Computed values

When trigonal SnS2 (0001) on tetragonal AgGaS2 (110) is calculated with r²SCAN+rVV10 with HSE06 band edges, the valence-band offset (SnS2 minus AgGaS2) is -0.803 eV and the conduction-band offset (SnS2 minus AgGaS2) is -0.791 eV.
When Fm-3m PbS(100) on Pm-3m CsPbF3(100) is calculated with r²SCAN+rVV10 with HSE06 band edges, the valence-band offset (PbS minus CsPbF3) is 0.914 eV and the conduction-band offset (PbS minus CsPbF3) is -1.40 eV.
When R-3c LaAlO3(11-20) on Ia-3 Y2O3(110) is calculated with r²SCAN+rVV10 with HSE06 band edges, the valence-band offset (LaAlO3 minus Y2O3) is 0.225 eV and the conduction-band offset (LaAlO3 minus Y2O3) is -0.210 eV.
When cubic Ba2MgWO6 (110) on cubic SiGe (110) is calculated with r²SCAN+rVV10 with HSE06 band edges, the valence-band offset (Ba2MgWO6 minus SiGe) is -3.91 eV and the conduction-band offset (Ba2MgWO6 minus SiGe) is -0.631 eV.
We ran r²SCAN+rVV10 with HSE06 band edges on tetragonal Ca4Sb2O (001) on cubic BeS (110) and found that its valence-band offset (Ca4Sb2O minus BeS) is 2.47 eV and its conduction-band offset (Ca4Sb2O minus BeS) is -0.245 eV.
We ran r²SCAN+rVV10 with HSE06 band edges on cubic CsCl (100) on orthorhombic Pb2OClF (010) and found that its valence-band offset (CsCl minus Pb2OClF) is -1.11 eV and its conduction-band offset (CsCl minus Pb2OClF) is 2.14 eV.
When P-3m1 HfSe2(0001) on R-3 CrCl3(0001) is calculated with r²SCAN+rVV10 with HSE06 band edges, the valence-band offset (HfSe2 minus CrCl3) is 2.34 eV and the conduction-band offset (HfSe2 minus CrCl3) is -0.570 eV.
We ran r²SCAN+rVV10 with HSE06 band edges on Fm-3m NaBr(100) on Pm-3m BaZrO3(100) and found that its valence-band offset (NaBr minus BaZrO3) is 0.904 eV and its conduction-band offset (NaBr minus BaZrO3) is 1.56 eV.
When tetragonal MgF2 (100) on orthorhombic BeAl2O4 (010), fit 2 is calculated with r²SCAN+rVV10 with HSE06 band edges, the valence-band offset (MgF2 minus BeAl2O4) is -2.22 eV and the conduction-band offset (MgF2 minus BeAl2O4) is -0.994 eV.
We ran r²SCAN+rVV10 with HSE06 band edges on Pnma SnS(100) on P63mc BeO(10-10) and found that its valence-band offset (SnS minus BeO) is 4.08 eV and its conduction-band offset (SnS minus BeO) is -4.29 eV.
When trigonal MgO2H2 (0001) on 4H SiC (0001)B, fit 2 is calculated with r²SCAN+rVV10 with HSE06 band edges, the valence-band offset (MgO2H2 minus SiC) is -4.05 eV and the conduction-band offset (MgO2H2 minus SiC) is -0.652 eV.
When cubic LiF (100) on orthorhombic Ca2GeO4 (100) is calculated with r²SCAN+rVV10 with HSE06 band edges, the valence-band offset (LiF minus Ca2GeO4) is -2.90 eV and the conduction-band offset (LiF minus Ca2GeO4) is 3.49 eV.